Within DFT-r2SCAN, an O atom (bonded to 1 In, 1 Ga and 1 Zn; to 2 In, 1 Ga and 1 Zn without the defect; 1.81 Å from the defect) at interstitial H (charge -1; as a hydroxyl; nearest metals Ga at 2.4 Å, In at 2.5 Å, Zn at 2.5 Å, In at 2.8 Å and In at 2.8 Å) in amorphous InGaZnO4 (cooled at 270 K/ps) (remark: such values missed their lab check; a learned potential made the glass; metals trap two of the electrons, and in HSE06 such forms are almost never as stable as charge +1; includes a lasting rearrangement of the glass) is found to have a ¹⁷O C_Q of 4.21 MHz and a quadrupolar asymmetry of 0.74.